Ga3Al3P5As [P1] was studied in DFT-PBE, where its a-axis length equals 3.922 Å, its b-axis lattice constant equals 6.786 Å and its c equals 10.37 Å.
Within DFT-r2SCAN, a S_O center (next to 2 Al and 2 In) in InAlO3 [R32] (sublattice concentration 1/24) is found to have an a-axis length of 5.242 Å, a c of 13.80 Å, a mean distance between the dopant and its 4 nearest neighbours of 2.277 Å and a change in cell volume per atom of 3.531 %.